First-principles data

A neutral Ti-on-Mo antisite in TiTaMo2Co12 in P-6m2 (48-atom cell) was studied in HISS, where its density of states within about 0.4 eV of the Fermi level equals 0.310 states/eV per atom. Ti substituting for Zr (site 1 of 3) in HfZr3Sn2N2 in P3m1 (1 in 12) was studied in MS0 (remark: doubtful: it includes the strain energy of another functional's geometry), where its substitution energy equals 0.29 eV. Within rVV10, TaWS₃Te in Cm, no. 8 is found to have a volume of 21.3 Å³ per atom. Within LDA, CuInSeS in Cc, no. 9 is found to have a shear modulus (Hill average) of 26.48 GPa, a Young's modulus (Hill average) of 71.07 GPa, a highest zone-centre vibration of the computed cell of 318.9 cm⁻¹, an energy of mixing from CuInSe2 and CuInS2 in the I-42d structure of 1.464 meV/atom, a Poisson's ratio (Hill average) of 0.342 and a longitudinal speed of sound in a polycrystal of 4.480 km/s. an InGaSb₂(110) slab in Pmc2₁, no. 26 (film 15.4 angstroms in thickness) was studied in LDA (remark: doubtful: it includes the strain energy of another functional's geometry), where its surface energy equals 0.51 J/m². Within r²SCAN, W substituting for Zr (next to 12 Cr and 4 Zr) in Zr3Cr8Al in P3m1 (1 in 9) is found to have a substitution energy of 0.14 eV. Within LDA, a neutral vacant Se site (next to 3 Cd and 3 Sn) in CdSn₃Se₄ in R3̄m, no. 166 (supercell size: 32 atoms, reference: pure elements) (remark: doubtful: it includes the strain energy of another functional's geometry) is found to have a defect formation energy of 2.65 eV. Within HSE06, Sn at the Al position in PtNi₃Al₄ in I4/mmm, no. 139 (1 out of 16) is found to have a density of states within about 0.4 eV of the Fermi level of 0.301 states/eV per atom. The (100) face of copper(II) tantalate (CuTa₂O₆) in P1̄, no. 2 (film 3.6 angstroms in thickness) was studied in HSE06 (remark: not the ground state), where its largest spin moment on one atom equals 0.763 μB. Within PBEsol, Ba₂AuO₂Br in R3̄m, no. 166 (remark: without LO-TO splitting) is found to have a top optical phonon of 588 cm⁻¹. Within PET-OMat-S (machine-learned potential), Sb at the Te position in PbCd₃Se₃Te in Pmm2, no. 25 (1 out of 4) is found to have a substitution energy of 1.33 eV. Within r²SCAN+SOC, the (100) surface of Ag4Cu3 in I4mm (4.2 Å film) is found to have a density of states within about 0.2 eV of the Fermi level of 0.276 states/eV per atom. BaRh₂In₅ in Immm, no. 71 was studied in PBEsol (remark: without LO-TO splitting), where its top optical phonon equals 241 cm⁻¹. An ultrathin sheet of ZrBrCl in R3m, no. 160 (number of layers: 3) was studied in BEEF-vdW, where its cleavage energy equals 0.23 J/m². ScHfAu₄ in P4/mmm, no. 123 was studied in r²SCAN+D3(BJ), where its density of states within about 0.2 eV of the Fermi level equals 0.236 states/eV per atom. RuCo4In2Ga in I4mm was studied in PBEsol, where its net moment equals 0.45 μB per atom. Within vdW-DF-cx, Sb at the Te position in HgZnTe₂ in I4̄2d, no. 122 (1 out of 16) is found to have a substitution energy of 1.02 eV. Zr at the Co position in inverse Heusler Fe₂CoGe (1 out of 8) was studied in r²SCAN+rVV10, where its density of states within about 0.4 eV of the Fermi level equals 0.583 states/eV per atom, its spin polarisation near the Fermi level equals -34.81 % and its largest spin moment on one atom equals 2.927 μB. Within MS0, a Zr₄N₅(100) slab in I4/m, no. 87 (film 14.4 angstroms in thickness) is found to have a density of states within about 0.2 eV of the Fermi level of 0.169 states/eV per atom. A neutral vacant C site in Si₅C in Cmc2₁, no. 36 (C-rich case, periodic cell with 60 atoms) was studied in BEEF-vdW (remark: doubtful: it includes the strain energy of another functional's geometry), where its defect formation energy equals 0.35 eV. Within PBEsol, a D024 TiPt₃(0001) slab (film 6.7 angstroms in thickness) is found to have a surface energy of 2.13 J/m². Rh₈CoNi in P2/m, no. 10 was studied in WC, where its density of states within about 0.4 eV of the Fermi level equals 1.377 states/eV per atom, its spin polarisation near the Fermi level equals -7.64 % and its largest spin moment on one atom equals 1.741 μB. Ge at the O position (site 7 of 9) in Ba₂V₃O₉ in P2₁, no. 4 (1 out of 18) was studied in mBEEF (remark: doubtful: it includes the strain energy of another functional's geometry), where its substitution energy equals 6.23 eV. Within HISS, a LaRhGa₃(100) slab in I4mm, no. 107 (film 6.4 angstroms in thickness) (remark: doubtful: it includes the strain energy of another functional's geometry) is found to have a surface energy of 1.27 J/m².